the fcc Cu(111) / 1 atomic plane of hcp Ru(0001) / fcc Cu(111) junction, listed from the bottom up, matched at 13:12:13 surface cells, strained by up to 1.8%, each crystal's close-packed rows turned from the last one's by 16° then 16°, the two leads aligned | GGA-PBEsol (remark: the same calculation in r2SCAN missed its lab check; an idealized interface; a layer is distorted or partly rebuilt; a lower structure may exist) | Ru/upper Cu interface work of adhesion 3.88 J/m²
fcc-Cu(111)/bcc-W(110)/fcc-Cu(111) double interface enclosing 2 atomic planes of W, stack listed bottom to top, 9:7:9 surface unit cells, maximum strain 1.7%, twist between close-packed rows of successive crystals 7° then 7°, leads aligned | RPBE (remark: the same calculation in r2SCAN missed its lab check; an idealized interface) | W/upper Cu interface work of adhesion 2.98 J/m²